DFT results

Within r²SCAN+rVV10 shifted to the HSE06 gap, PbVO$_{3}$Cl (#62) is found to have a refractive index at long wavelengths of 2.29, an electronic permittivity of 5.26, a refractive index at 589 nm of 2.39, a birefringence at long wavelengths of 0.106, a birefringence at 589 nm of 0.120 and a Abbe number of 16. Within r²SCAN, SrAl$_{2}$Si$_{2}$O$_{8}$ (#165) is found to have a mean electron effective mass of 0.48 m_e. SrYbH2Cl2 (P4mm) was studied in HSE06, where its computed band gap equals 2.64 eV. Within HSE06, Na$_{3}$YPu$_{2}$S$_{6}$ (#12) is found to have a computed band gap of 2.01 eV. Within r²SCAN, Ti2Si2AsSe (P4mm) is found to have a mean Bader basin volume (Ti) of 9.8 Å³, a mean Bader basin volume (Si) of 16.5 Å³, a mean Bader basin volume (As) of 21.2 Å³ and a mean Bader basin volume (Se) of 21.7 Å³. Within r²SCAN, Ba$_{5}$Mg$_{2}$In (#55) is found to have a plasma frequency of 1.26 eV, a rms Fermi velocity of 2.25 ×10⁵ m/s, a resistivity times mean free path of 74.1 ×10⁻¹⁶ Ω m², a lowest plasma frequency of 0.99 eV, a highest plasma frequency of 1.62 eV and a resistivity times mean free path along best axis of 48.8 ×10⁻¹⁶ Ω m². KGePo3 (P-1) was studied in r²SCAN+rVV10, where its electrons per atom (filled shells, K 3p) equals 6.0, its band centre from the valence band top (filled shells, K 3p) equals -14.58 eV, its electrons per atom (filled shells, Ge 4s) equals 1.5, its band centre from the valence band top (filled shells, Ge 4s) equals -8.66 eV, its electrons per atom (filled shells, Ge 4p) equals 2.5 and its band centre from the valence band top (filled shells, Ge 4p) equals -3.88 eV. BiAlO3 (R-3c) was studied in r²SCAN, where its energy above hull equals 83 meV/atom, its cohesive energy equals 5.11 eV/atom, its density equals 8.77 g/cm³ and its formation energy with spin-orbit coupling equals -2.132 eV/atom. When BiAlO3 (perovskite, R3c) is measured, the density is 8.201 g/cm³ (from unit-cell volume). GaCr$_{2}$Se$_{4}$ (#227) was studied in r²SCAN, where its states at the Fermi level equals 0.28 per eV per atom. SrBiO$_{2}$(NO$_{3}$) (#8) was studied in r²SCAN, where its mean electron effective mass equals 3.70 m_e. La$_{2}$YMg$_{5}$ (#139) was studied in r²SCAN, where its net magnetic moment equals 0.05 μB/atom. Within r²SCAN, cubic Na$_{2}$S is found to have an electrons per atom (filled shells, S 3p) of 5.4 and a band centre from the valence band top (filled shells, S 3p) of -0.59 eV. Within r²SCAN+rVV10, CsCuIBr6 (P1) is found to have an electron mass (at 10° from the normal to the ab plane) of 16 m_e and an electron mass (at 11° from [110]) of 31 m_e. Pd$_{7}$Ag$_{4}$Au (#2) was studied in r²SCAN, where its states at the Fermi level equals 0.65 per eV per atom. La$_{6}$PdAu (#139) was studied in r²SCAN, where its plasma frequency equals 3.20 eV, its rms Fermi velocity equals 3.17 ×10⁵ m/s, its resistivity times mean free path equals 16.6 ×10⁻¹⁶ Ω m², its lowest plasma frequency equals 2.90 eV, its highest plasma frequency equals 3.35 eV and its resistivity times mean free path along best axis equals 15.6 ×10⁻¹⁶ Ω m². Within r²SCAN+rVV10, Li$_{2}$TlAlSe$_{4}$ (#82) is found to have a computed band gap of 1.92 eV.